| formula | space group | system | method | surface energy [J m-2] |
|---|---|---|---|---|
| AgAs3 | R-3m | (11-26) surface | r2SCAN+rVV10 | 0.57 |